{"compound": "amorphous Ge10Sb25Se51.4S13.7 (at.%)", "method": "a learned potential", "density [g/cm³]": 4.565, "number density [atoms/nm³]": 33.273}
{"compound": "amorphous (La2O3)0.316(HfO2)0.579(ZrO2)0.105", "method": "r²SCAN+rVV10", "remark": "a learned potential made the glass", "Cahill-Pohl minimum thermal conductivity at 300 K [W/(m K)]": 0.80, "Cahill-Pohl minimum thermal conductivity at high temperature [W/(m K)]": 0.87, "longitudinal speed of sound [km/s]": 4.62, "transverse speed of sound [km/s]": 2.37}
{"compound": "amorphous (TiO2)0.667(GeO2)0.24(Nb2O5)0.093", "method": "r²SCAN+rVV10", "remark": "a learned potential made the glass; this method failed its lab check; its conductivities tend to be low", "Allen-Feldman thermal conductivity (100 K) [W/(m K)]": 0.462, "Allen-Feldman thermal conductivity (150 K) [W/(m K)]": 0.651, "Allen-Feldman thermal conductivity (200 K) [W/(m K)]": 0.787, "Allen-Feldman thermal conductivity (250 K) [W/(m K)]": 0.886, "Allen-Feldman thermal conductivity (400 K) [W/(m K)]": 1.05, "Allen-Feldman thermal conductivity (500 K) [W/(m K)]": 1.11}
{"compound": "amorphous Al63Si32B5 oxynitride with 33% N", "method": "r²SCAN+rVV10", "remark": "a learned potential made the glass", "electronic dielectric constant": 3.14, "static dielectric constant": 8.34}